DFT results

When tetragonal LiH₂N is calculated with DFT-LDA, the hole effective mass mh* harmonically averaged over directions is 4.211 m_e. We ran DFT (r2SCAN) on SiO₂ [C2, #5] (remark: doubtful) and found that its hole effective mass mh* harmonically averaged over directions is 3.735 m_e. When YNbO₄ [P2₁/c, #14] (-1% biaxial strain in the (100) plane) is calculated with DFT-LDA, the hole effective mass mh* harmonically averaged over directions is 3.637 m_e, the strain-induced change in total energy is 2.460 meV/atom and the mean in-plane stress σ∥ (positive = tensile) is -3.085 GPa. When ZrHfO₄ [P4/mmm, #123] is calculated with DFT (PBEsol), the hole effective mass mh* harmonically averaged over directions is 0.776 m_e. When SnSi₂Ge₃ [Imm2, #44] (-1% uniaxial strain along [010]) is calculated with DFT (PBEsol) (remark: doubtful: the gap is so narrow that the bands may be inverted), the hole effective mass mh* harmonically averaged over directions is 0.085 m_e. We ran DFT (PBEsol) on Cs₂LuAgI₆ [Fm3̄m, #225] and found that its hole effective mass mh* harmonically averaged over directions is 0.475 m_e. We ran DFT (PBE) on Ti₃GeO₈ [Cmmm, #65] and found that its hole effective mass mh* harmonically averaged over directions is 2.143 m_e. We ran DFT (PBEsol) on ScInN₂ [P4/mmm, #123] (remark: doubtful) and found that its hole effective mass mh* harmonically averaged over directions is 0.516 m_e. We ran PW91 on AgAsNF [R3m, #160] and found that its hole effective mass mh* harmonically averaged over directions is 0.928 m_e. When Y₂PF₃ [Cmmm, #65] (at 2 GPa) is calculated with DFT (PBEsol), the hole effective mass mh* harmonically averaged over directions is 1.949 m_e. We ran DFT (PBEsol) on β-Y₂Si₂O₇ (+3.38% shear strain between [010] and [100]) and found that its hole effective mass mh* harmonically averaged over directions is 2.608 m_e. We ran DFT (PBE) on Pb₂TiSnO₆ [P4/mmm, #123] (at 6 GPa) and found that its hole effective mass mh* harmonically averaged over directions is 0.486 m_e. When HfSi3O8 [P2] (+1.5% biaxial strain in the (001) plane) is calculated with DFT-LDA (remark: doubtful), the hole effective mass mh* harmonically averaged over directions is 2.277 m_e. We ran DFT-LDA on SnGeBi₂Te₅ [R3m, #160] (remark: doubtful: the gap is so narrow that the bands may be inverted) and found that its hole effective mass mh* harmonically averaged over directions is 0.266 m_e. When cubic BaTiO3 [Pm-3m] (+2% uniaxial strain along [111]) is calculated with DFT (r2SCAN), the hole effective mass mh* harmonically averaged over directions is 1.166 m_e, the strain-induced change in total energy is 4.806 meV/atom and the axial stress under uniaxial loading (tensile positive) is 6.219 GPa. When SbNbO₄ [Cmmm, #65] is calculated with DFT (PBE) (remark: doubtful: the gap is so narrow that the bands may be inverted), the hole effective mass mh* harmonically averaged over directions is 0.859 m_e.